Simulation summary

B3LYP predicts that triclinic C₉H₅N (P1̄) has a theoretical band gap Eg of 4.3 eV.
GGA-PBEsol predicts that NaScAsH (P63mc) (on the lattice of NaAlAsH) has a theoretical band gap Eg of 1.6 eV.